4H-SiC in P63mc, O on C's site next to Sc on Si's site, on the hexagonal site of C and the quasi-cubic site of Si, net spin 0 μB at charge +1 and 1 μB at charge 0 by DD-r2SCAN => transition level above valence band (+1/0) 2.57 eV, transition level below conduction band (+1/0) 0.93 eV